ωB97X-D3(BJ) predicts that the transition state of the gas-phase reaction Ru(C2H5)Cp(CO) + cyclo[NHSiH2NHSiH2] → RuH(cyclo[NSiH2NHSiH2])(C2H5)Cp(CO) (singlet path; second reactant: a molecular model of a silazane ring of two Si; surface modeled: silicon nitride) has an absolute value of the imaginary frequency of 890 cm⁻¹ and a sum of Hirshfeld atomic charges Σq over the fragment from reactant 1 of 0.27 e. PBE0-D3(BJ)/SMD//B3LYP-D4 predicts that the aqueous cleavage of the Si-O bond of Si(OH)3-OC2H5 (a cluster model of deposited SiO2) by F⁻ (3 further explicit waters, etchant at 1 mol/L, associative path) (remark: this method missed its lab check) has a relative Gibbs energy of the pre-reactive complex (25 °C, separated reactants as zero) of 7.8 kJ mol⁻¹, a ΔG of TS1 for Si-F bond formation at 25 °C with respect to the separate reactants of 45.7 kJ mol⁻¹, a ΔG(INT) vs. separated reactants (adduct, 25 °C) of 32.1 kJ mol⁻¹, a free energy of the second transition state (Si–O bond breaking and 2 hydrogen transfers) with respect to the isolated reactants at 25 °C of 72.5 kJ mol⁻¹ and a product-complex free energy at 25 °C, referenced to the free reactants of 20.1 kJ mol⁻¹. ωB97M-V//ωB97X-D3(BJ) predicts that gaseous GaH(NH2)⁺ (cation of: amidohydridogallium) has a spin degeneracy of the electronic ground state of 1. rev-vdW-DF2 predicts that the reaction RuCp2* → Ru(Cp)* + (Cp)* on Ru(10-15) (remark: this method puts whole depositions too far uphill) has a surface reaction energy ΔE, each adsorbate in its own cell of -1.80 eV. ωB97X-D3(BJ) gives gaseous NbF2Cl2 (name: dichlorodifluoroniobium) a centre-to-ligand Nb–F distance of 1.851 Å, a centre-to-ligand Nb–Cl distance of 2.277 Å, a bond angle ∠(Cl–Nb–Cl) of 110 deg, a ∠Cl–Nb–F of 105 deg and a bond angle ∠(F–Nb–F) of 128 deg. ωB97M-V//PBE0-D3(BJ) predicts that gaseous VCl2 has a BS-doublet energy relative to the quartet state of 76.8 kJ mol⁻¹. r2SCAN predicts that an O atom (bonded to 3 In and 1 Zn; 3.62 Å from the defect) at interstitial H (charge -1; as a hydroxyl; nearest metals Ga at 2.5 Å, Zn at 2.5 Å, In at 2.6 Å, In at 2.6 Å and Zn at 3.3 Å) in amorphous InGaZnO4 cooled from the melt at 3 K/ps (remark: such values missed their lab check; a learned potential made the glass; it may ionize in a larger cell; metals trap two of the electrons, and in HSE06 such forms are almost never as stable as charge +1) has a C_Q(¹⁷O) of -2.34 MHz and an asymmetry parameter of the nuclear quadrupole interaction of 0.57. r2SCAN gives an O atom (bonded to 2 In and 2 Ga; 2.63 Å from the defect) at interstitial H (charge -1; as H on metal; nearest metals In at 1.8 Å, In at 1.9 Å, Ga at 2.8 Å, Ga at 3.2 Å and In at 3.5 Å) in amorphous indium-gallium oxide (3:1 In:Ga) (remark: such values missed their lab check; a learned potential made the glass; usually not the lowest form at this charge) a C_Q(¹⁷O) of 2.94 MHz and an asymmetry parameter of the nuclear quadrupole interaction of 0.38. DD-RSH-CAM gives a vanadium-on-zirconium substitution in ZrO2 in P42/nmc, #137 (remark: this method missed its lab check) a most positive stable charge state of 1 e and a lowest stable charge state of -3 e. LDA predicts that the polar Pca2₁ phase of ZrO2 with 3.12 cat.% Mg and compensating vacancies on 1.56% of O sites ((001) film at 0% biaxial strain, one quasi-random Zr31MgO63 cell, single domain, axis 1 the long one and 3 along the polarization as counted from fluorite) (remark: not checked against measurements) has an elastic stiffness constant C44 of 80 GPa, an elastic stiffness constant C55 of 84 GPa and an elastic stiffness constant C66 of 119 GPa. HSE06 on r2SCAN geometries predicts that an interstitial K atom in organosilicate glass (SiCOH) with one methyl per three Si atoms (charge +1, mean over cells) (remark: not checked against measurements; the glass is a bond-switching model) has a barrier to diffuse 10 Å from its lowest-energy site of 0.52 eV. transition-state theory on rev-vdW-DF2//r2SCAN+rVV10 predicts that the reaction MoO2Cl2 → MoO2Cl* + Cl* at a full inhibitor layer of benzenethiol (bound by PhSH → C6H5* + S* + ½ H2; 2.0 per nm²) on bare Mo(110) (1.54 nm² cell, gas at 10 Pa) (remark: not checked against measurements; an upper limit; other bonds change too; with estimated vibrations) has a log10(net TOF / s⁻¹) at 250 °C, without competing reactions of 4.2, a log10(net TOF / s⁻¹) at 400 °C, without competing reactions of 4.2 and a log10(net TOF / s⁻¹) at 550 °C, without competing reactions of 4.0. r2SCAN+rVV10 predicts that layered hexagonal (held flat) GaN with In on 8.33% of the cation sites (stress-free, one quasi-random Ga44In4N48 cell) has a volume per cation of 22.83 Å^3 and a c-to-a ratio of 1.422. PBE0-D3(BJ)//ωB97X-D3(BJ) predicts that the gas-phase ion-pair formation e⁻ + TiCpMe2 → TiMe2⁺ + Cp⁻ + e⁻ (remark: not checked against measurements) has a thermodynamic threshold energy at 0 K of 8.99 eV. LAK on r2SCAN geometries gives an O atom (bonded to 3 In and 1 Zn; 3.89 Å from the defect) at interstitial H (charge -1; as a hydroxyl; nearest metals Ga at 2.4 Å, Zn at 2.5 Å, In at 2.6 Å, Zn at 2.7 Å and Ga at 3.1 Å) in In-Ga-Zn oxide (amorphous, 2:1:1 metal atomic ratio) (remark: such values missed their lab check; a learned potential made the glass; metals trap two of the electrons, and in HSE06 such forms are almost never as stable as charge +1; includes a lasting rearrangement of the glass) a C_Q(¹⁷O) of 1.45 MHz. CCSD(T)//ωB97X-D3(BJ) predicts that gaseous ReO (name: rhenium monoxide) (remark: not checked against measurements) has a VDE of the anion of 1.86 eV. HSE06 on r2SCAN geometries predicts that an O atom (bonded to 4 In; 3.86 Å from the defect) at an O vacancy (charge +2; the missing O was bonded to 1 In, 2 Ga and 1 Zn; nearest metals In at 2.2 Å, Ga at 2.2 Å, Ga at 2.4 Å, Zn at 3.1 Å and Ga at 3.2 Å) in In-Ga-Zn oxide (amorphous, 4:2:3 metal atomic ratio) (remark: such values missed their lab check; a learned potential made the glass; the structure isn't a minimum in HSE06) has a C_Q(¹⁷O) of 2.13 MHz. HSE06 predicts that an aluminum-on-silicon substitution in alpha-quartz SiO2 in P3221, #154 (in its lowest form at each charge) (remark: the supercell may bias an open shell's anisotropy; not checked against measurements) has a CTL (+1/0) referenced to the valence band edge, cell volume changed hydrostatically by -1.5% of 0.193 eV, a CTL (+1/0) referenced to the valence band edge, cell volume changed hydrostatically by +1.5% of 0.192 eV, a (+1/0) charge transition level above the VBM at -2% biaxial strain in the (001) plane of 0.241 eV, a (+1/0) charge transition level above the VBM at +2% biaxial strain in the (001) plane of 0.217 eV, an ε(+1/0) − E_VBM for the lowest-energy orientation under [100] uniaxial stress at -1% strain of 0.210 eV and an ε(+1/0) − E_VBM for the lowest-energy orientation under [100] uniaxial stress at +1% strain of 0.193 eV. transition-state theory on rev-vdW-DF2//r2SCAN+rVV10 gives the reaction Ru(tmm)(CO)3 → Ru(tmm)(CO)2* + CO (Ru(tmm)(CO)3 = tricarbonyl(trimethylenemethane)ruthenium) at a full inhibitor layer of pivalic acid (bound by tBuCOOH + NH2* → C5H9O2* + NH3; 3.4 per nm²), less one molecule per cell, on amorphous Si3N4 with 4.3×10¹⁴ cm⁻² NH2 and 4.3×10¹⁴ cm⁻² NH (1.16 nm² cell, gas at 10 Pa) (remark: not checked against measurements; an unconfirmed saddle; its edge-sharing tetrahedra may be unusually reactive; one patch of a glass that a learned potential made; the slab has a lower form; with estimated vibrations) a log10(net TOF / s⁻¹) at 150 °C, without competing reactions of -28.0, a log10(net TOF / s⁻¹) at 250 °C, without competing reactions of -22.7 and a log10(net TOF / s⁻¹) at 350 °C, without competing reactions of -19.1. transition-state theory on rev-vdW-DF2//r2SCAN+rVV10 gives the reaction [C5H14NSi]* + HfCl4 → Cl* + [C5H14NSi]HfCl3* at a full inhibitor layer of (dimethylamino)trimethylsilane (bound by SiMe3(NMe2) → SiC5H14N* + ½ H2; 1.8 per nm²) on clean (111) facet of Pt (1.67 nm² cell, gas at 10 Pa) (remark: not checked against measurements; from a constrained structure, not a true saddle; the top may be a constrained point on the way into the layer; with estimated vibrations) an Arrhenius Ea of the reaction from the adsorbed state at 250 °C of 0.36 eV, a log10 of the surface reaction rate constant relative to the adsorbed state, k in s⁻¹, T = 250 °C of 8.6, a log10 of the reverse rate constant in s⁻¹ at 250 °C of 6.1 and a lg(rf / s⁻¹) per site, reverse reaction excluded, T = 250 °C of -1.0. RPBE//r2SCAN+rVV10 gives the reaction GeH4(g) → GeH3* + H* (dissociative adsorption) at the two atoms of one dimer (bare Ge and bare Ge) on otherwise H-covered Ge(001)-2×1 (2.56 nm² cell) (remark: not checked against measurements) an adsorption energy prior to reaction, negative for binding of 0.18 eV and a reaction energy relative to the separated reactants of -1.10 eV. rev-vdW-DF2 predicts that In in place of one Cu atom 3.7 Å below the Cu(110) surface has a vertical position of In above the clean surface's outermost atoms of -3.65 Å, an In displacement from the ideal lattice site of 0.09 Å, an In–Cu NN distance of 2.61 Å, a QTAIM charge of In of 0.37 e and a maximum host-atom displacement of 0.20 Å. transition-state theory on rev-vdW-DF2//r2SCAN+rVV10 gives the reaction MoCl5 → MoCl4* + Cl* at a full inhibitor layer of acetylacetone (enol) (bound by Hacac → C5H7O2* + ½ H2; 2.7 per nm²), less one molecule per cell, on bare Co(0001) (1.47 nm² cell, gas at 10 Pa) (remark: not checked against measurements; the product can fall back, so it assumes a further step that takes 1 s; with estimated vibrations) a log10(net TOF / s⁻¹) at 250 °C, without competing reactions of -5.9, a log10(net TOF / s⁻¹) at 400 °C, without competing reactions of -4.6 and a log10(net TOF / s⁻¹) at 550 °C, without competing reactions of -3.8. ωB97X-D3(BJ) predicts that gaseous Al(OEt)3⁺ (doublet, cation of: triethoxoaluminium) has a ZPVE of 5.719 eV. ωB97X-D3(BJ) gives the gas-phase ligand exchange Pt(acac)2 + AlCl3 → Pt(acac)Cl + Al(acac)Cl2 (acac: acetylacetonate) an entropy of the singlet transition state relative to the separated reactants at 298 K and 1 bar of -178.2 J/(mol K) and a change in zero-point energy on going from the free reactants to the singlet transition state of 1.4 kJ mol⁻¹. DD-PBE0 on r2SCAN+rVV10 geometries gives Ce-alloyed SrTiO3 perovskite with 1 Ce on the Ti sublattice per 4 formula units (stress-free, space group P1) (remark: not checked against measurements) a calculated Eg of 4.07 eV. r2SCAN ΔSCF on r2SCAN+rVV10 geometries predicts that a C atom (bonded to O and W; C-O 1.15 Å, C-W 2.01 Å; one of 2 alike) of intact adsorbed W(CO)6 on pristine C54 TiSi2(001) (coverage 0.64 per nm²) (remark: its lab check passed, but had no case like this; the thin slab distorts; the surface is metastable, as it has a lower form; at best metastable, as a reacted form is lower) has an EB(C 1s) (EF = 0, calibrated to one experimental line) of 285.89 eV. transition-state theory with Eckart tunneling on ωB97M-V//ωB97X-D3(BJ) predicts that the formation of MoO(SiH2ClO)Br2Cl from MoO2Br2 and SiH2Cl2 via gas-phase addition (remark: not checked against measurements; may be far slower at low pressure) has a log10 k at 100 °C (high-pressure limit, k in cm³ molecule⁻¹ s⁻¹) of -26.8, a log10 k at 200 °C (high-pressure limit, k in cm³ molecule⁻¹ s⁻¹) of -24.4, a log10 k at 300 °C (high-pressure limit, k in cm³ molecule⁻¹ s⁻¹) of -22.8 and a log10 k at 400 °C (high-pressure limit, k in cm³ molecule⁻¹ s⁻¹) of -21.6. harmonic transition-state theory on r2SCAN+rVV10//rev-vdW-DF2 predicts that dissociation of adsorbed Al(CH3)ClI into adsorbed Al(CH3)I and an adsorbed Cl atom on Al-terminated γ-TiAl(110) (remark: the same calculation in rev-vdW-DF2 missed its lab check on barriers; the slab's lower magnetic state isn't used) has a log10 k_fwd (s⁻¹) at 200 °C of 10.2, a log10 k_fwd (s⁻¹) at 300 °C of 10.7, a log10 k_fwd (s⁻¹) at 400 °C of 11.0, a log10 kb (s⁻¹ per site, unit coverages) at 300 °C of 12.0 and a common logarithm of the reaction probability per molecule striking the surface from the gas at 300 °C of 0.0. r2SCAN+rVV10 gives the reaction Si3H8(g) + H* → Si2H5* + SiH4(g) (exchange with a surface group; the molecule's Si atom gives one of its own H atoms to the leaving group, and takes the surface's) at a surface Si atom on H-covered Si(001)-2×1 (2.36 nm² cell) (remark: not checked against measurements) an activation energy with respect to the adsorbed reactant of 1.69 eV, an ETS relative to separated reactants of 1.27 eV, a reverse barrier from the adsorbed products of 1.79 eV and an energetic span of the reaction path, desorption included (largest rise from any state to a later one) of 1.69 eV. transition-state theory on r2SCAN-D4//PBE0-D3(BJ) predicts that the gas-phase reaction ZnMe(OtBu) → ZnMe(OH) + Me2C=CH2 (remark: not checked against measurements) has a lg(k∞/s⁻¹) at T = 200 °C of -12.0, a lg(k∞/s⁻¹) at T = 300 °C of -7.5 and a lg(k∞/s⁻¹) at T = 400 °C of -4.3. PBEsol gives randomly distributed substitutional Ru on Rh sites in RhAl in Pm-3m, #221 (2.8 per 100 lattice sites, or 6% of the Rh sites) a volumetric mass density of 8.21 g/cm³ and a relative volume difference from the pristine crystal with the same number of sites (uncertain by 0.5 percentage points or more) of 0.1 %.